Simulation summary

When AuGaSe2 [P42/m] is calculated with r2SCAN meta-GGA, the directionally averaged hole effective mass (harmonic mean) is 0.756 m_e.